Computed values

diffusion Monte Carlo on cohesion (with LDA's fixed nodes) predicts that TeO2F2 (P21/c) has an atomisation energy per atom calculated with diffusion QMC of 3.12 eV per atom.
diffusion Monte Carlo on cohesion (with LDA's fixed nodes) predicts that YB3O6 (Ibam) has an atomisation energy per atom calculated with diffusion QMC of 7.00 eV per atom.
diffusion Monte Carlo on cohesion (with LDA's fixed nodes) gives Mg3B2Te6 (R-3c) an atomisation energy per atom calculated with diffusion QMC of 3.08 eV per atom.
diffusion Monte Carlo on cohesion (with LDA's fixed nodes) gives Be11CN6 (R3) an atomisation energy per atom calculated with diffusion QMC of 5.09 eV per atom.